Compound & Space group & System & Method & Lattice thermal conductivity κL in the c direction at room temperature from the phonon BTE with the r2SCAN functional [W/m·K] \\
\hline
Sc₂OSe₂ & No. 14 & temperature: 300 & DFT (r2SCAN) & 3.67 \\
AlScCO & No. 166 & temperature: 300 & DFT (r2SCAN) & 16.80 \\